Calculations on the reaction Mo(NtBu)2(NMe2)* + H2 → MoH(NtBu)(NHtBu)(NMe2)* on amorphous SiO2 with 4.1 OH per nm², carrying the product of O-H* + Mo(NtBu)2(NMe2)2 → O-Mo(NtBu)2(NMe2)* + HNMe2 (1.45 nm² cell) with optB88-vdW//r2SCAN+rVV10 (remark: not checked against measurements; one patch of a glass that a learned potential made; the slab has a lower form) yield an Ea from the adsorbed state of 1.52 eV, an energy of the transition state with respect to the separated reactants of 1.42 eV and an adsorbed-product state energy with respect to the isolated reactants (with annealing of the surface) of 0.32 eV.
Calculations on the etch step (*Si)(*SiH)2SiCl + HCl(g) → (*SiH)2SiCl2 + *SiH (HCl breaking the Si-Si back bond) on H-covered Si(110) with one adatom bound to each topmost Si (cell area 1.25 nm²) with HSE06-D3(BJ)//r2SCAN+rVV10 (remark: r2SCAN+rVV10 missed its lab check on barriers) yield an energy barrier from the adsorbed reactants to the transition state of 2.28 eV, an energy of the transition state with respect to the infinitely separated reactants of 2.07 eV and an Ea,rev of 2.43 eV.